AM05 run on Zr3Co4Ge4 in C2/m finished: mean density of states in a window of roughly ±0.4 eV centred on E_F = 0.760 states/eV per atom
PBEsol run on HfCoSi in Pnma, neutral Si-on-Hf antisite, 24-atom cell finished: mean density of states in a window of roughly ±0.4 eV centred on E_F = 0.677 states/eV per atom
HISS run on PdF5 in C2/c finished: mean density of states in a window of roughly ±0.4 eV centred on E_F = 0.411 states/eV per atom
PBEsol run on ScPd5Te in P4/mmm, Br substituting for Te, 1 in 4 finished: mean density of states in a window of roughly ±0.4 eV centred on E_F = 0.394 states/eV per atom